adsorbed SiH4 on the Si-terminated (10-12) surface of NbSi2 at a preadsorbed Si coverage of 13.7 atoms nm⁻², periodic surface cell of 1.53 square nanometres; optB88-vdW//rev-vdW-DF2 (remark: the same calculation in rev-vdW-DF2 missed its lab check on clean surfaces; an adsorbed state may be short-lived; the layer has a lower arrangement that the search missed; it binds differently on the clean surface); change in adsorption energy from the clean surface (positive if weaker) 0.34 eV
HCOO(ads) on Ru(10-15) with an initial EtCp coverage of 1.8 per nm², periodic surface cell of 1.69 square nanometres; r2SCAN+rVV10//rev-vdW-DF2 (remark: the same calculation in rev-vdW-DF2 missed its lab check on clean surfaces; the clean surface's cell may differ in width); change in adsorption energy from the clean surface (positive if weaker) -0.10 eV